- CaNb$_2$Pt$_2$ in I4/mmm: DFT (r2SCAN) lowest zone-center optical phonon frequency (negative if imaginary) 72.97 cm-1
- Ta5ZrCN2 in P3m1: SCAN formation energy per atom -0.88 eV/atom
- VNiSb in F-43m, at 2.5 GPa: DFT (r2SCAN) density of electronic states g(E) within roughly 0.2 eV on either side of the Fermi level 0.766 states/eV per atom, mean magnitude of the group velocity on the Fermi surface 1.292 10⁵ m/s, spin polarisation near the Fermi level 99.02 %, maximum atom-resolved spin moment 1.980 Bohr magnetons
- CoNi$_3$ in I4/mmm: GAM lowest zone-center optical phonon frequency (negative if imaginary) 218.5 cm-1
- elpasolite K$_2$LiAlH$_6$, 3 GPa: DFT (r2SCAN) V/N 10.9 Å³/atom
- BiInS$_2$ in R3m: hybrid DFT (HSE06) computed bandgap 0.57 eV
- Ca2AgCuAs2 in No. 187: DFT (PBEsol) V/N 20.6 Å³/atom
- La$_2$InSi in Amm2: HSE12 density of electronic states g(E) within roughly 0.2 eV on either side of the Fermi level 0.736 states/eV per atom, mean magnitude of the group velocity on the Fermi surface 3.034 10⁵ m/s
- SnZnS2 in R3m, -0.75% biaxial strain in the (0001) plane: LC-ωPBE computed bandgap 5.88 eV
- ScInGa$_2$N$_4$ in R$\bar{3}$m, ε$_{biax}$ = -1.2% in the (0001) plane: DFT (PBEsol) lattice strain perpendicular to the (0001) planes 0.570 %
- ZrTaAlC in P63mc: DFT (r2SCAN) volumetric mass density 8.264 g/cm3, average nearest-neighbor distance 2.382 Å, lattice constant a 3.180 Å, c lattice constant 14.28 Å, ⟨d⟩ from the Zr site to its 3 NNs 2.288 Å
- BaHfP$_2$ in C2/m: hybrid DFT (HSE06) V/N 24.5 Å³/atom